Simulation summary

| Crystal | Symmetry | Case | Functional | Remark | Result |
|---|---|---|---|---|---|
| bixbyite diindium trioxide | - | O-site Te (TeO), charge +1, spin 1/2, about C1 symmetry, nucleus: In with 6 O at 2.13 to 2.22 Å, 5.51 Å from the atom with the most spin | PBEsol on HSE06 geometries | this charge is never the stable one | e²Qq/h of ¹¹⁵In -105 MHz; N↑ − N↓ in the atom's Voronoi cell 0.005 electrons |
| monoclinic hafnium(IV) oxide | P21/c, No. 14 | Hf-site In adjacent to Hf-site Ta (InHf–TaHf), charge +1, spin 1/2, about C1 symmetry, nucleus: In with 7 O at 2.11 to 2.37 Å, part of the defect, 2.2 Å from the atom with the most spin | hybrid DFT (HSE06) | - | e²Qq/h of ¹¹⁵In 109 MHz; quadrupole asymmetry parameter 0.39; N↑ − N↓ in the atom's Voronoi cell -0.004 electrons; s-orbital spin population in the atom's PAW sphere -0.003 electrons; PAW-sphere p spin population of the atom -0.005 electrons |